DFT results

With r2SCAN, we obtain for an O atom (bonded to 3 In and 1 Ga; 3.27 Å from the defect) at an O vacancy (charge +2; the missing O was bonded to 1 In and 2 Ga; nearest metals In at 2.4 Å, Ga at 2.5 Å, Ga at 2.6 Å, Ga at 2.8 Å and Ga at 3.2 Å) in amorphous oxide of In and Ga in the atomic ratio 1:2 (remark: not checked against measurements; a learned potential made the glass; includes a lasting rearrangement of the glass; without the cell's charged background, about 0.2 eV higher per unit of positive charge; with the core hole its sign may differ) an initial-state chemical shift of the O 1s binding energy from its mean in the defect-free film of -0.31 eV and an initial-state O 1s core-level binding energy shift relative to the same atom in the defect-free structure of -0.09 eV. Calculations on an O atom (neighbours Ga at 1.89 Å (which has 4 O), Ga at 1.92 Å (4 O), Ga at 1.94 Å (4 O); 2.19 Å from the defect) at an O vacancy (charge +2; the missing O was bonded to 3 Ga; nearest metals Ga at 1.7 Å, Ga at 1.9 Å, Ga at 2.5 Å, Ga at 3.3 Å and Zn at 3.3 Å) in amorphous oxide of Ga and Zn in the atomic ratio 2:1 with r2SCAN (remark: not checked against measurements; a learned potential made the glass; includes a lasting rearrangement of the glass; without the cell's charged background, about 0.2 eV higher per unit of positive charge; with the core hole its sign may differ) yield an initial-state chemical shift of the O 1s binding energy from its mean in the defect-free film of 0.81 eV and an initial-state O 1s core-level binding energy shift relative to the same atom in the defect-free structure of 1.18 eV. With r2SCAN, we obtain for an O atom (neighbours Zn at 1.90 Å (which has 4 O), In at 2.07 Å (5 O), In at 2.11 Å (5 O); 2.89 Å from the defect) at an O vacancy (charge +2; the missing O was bonded to 3 In and 1 Zn; nearest metals Zn at 2.1 Å, In at 2.5 Å, In at 2.6 Å, In at 2.8 Å and Zn at 3.1 Å) in amorphous In-Ga-Zn oxide (In:Ga:Zn = 5:1:3) (remark: not checked against measurements; a learned potential made the glass; includes a lasting rearrangement of the glass; without the cell's charged background, about 0.2 eV higher per unit of positive charge; with the core hole its sign may differ) an initial-state chemical shift of the O 1s binding energy from its mean in the defect-free film of -0.70 eV and an initial-state O 1s core-level binding energy shift relative to the same atom in the defect-free structure of -0.66 eV. Calculations on an O atom (bonded to 2 In and 2 Ga; 2.00 Å from the defect) at an O vacancy with one H 2.4 Å away (charge -1; as H on metal; the missing O was bonded to 1 In, 1 Ga and 2 Zn; the metals nearest to the vacant site are In at 1.7 Å, In at 1.9 Å, Ga at 2.5 Å, In at 2.5 Å and In at 3.4 Å) in In-Ga-Zn oxide (amorphous, 3:2:1 metal atomic ratio) with r2SCAN (remark: not checked against measurements; a learned potential made the glass; it may ionize in a larger cell; metals trap two of the electrons, and in HSE06 such forms are almost never as stable as charge +1; without the cell's charged background, about 0.2 eV higher per unit of positive charge; with the core hole its sign may differ) yield an initial-state chemical shift of the O 1s binding energy from its mean in the defect-free film of 0.40 eV and an initial-state O 1s core-level binding energy shift relative to the same atom in the defect-free structure of 0.16 eV.